Simulation summary

formula; case; method; remark; quadrupole coupling C_Q of ⁷¹Ga [MHz]
InGaZnO4 in a low-density amorphous state at 5.24 g/cm³; "Ga atom (bonded to 4 O; 3.40 Å from the defect) at interstitial H (charge +1; as a hydroxyl; nearest metals In at 2.4 Å, In at 2.6 Å, Ga at 2.9 Å, Ga at 3.0 Å and Zn at 3.2 Å)"; HSE06 on r2SCAN geometries; "such values missed their lab check; a learned potential made the glass"; 24.9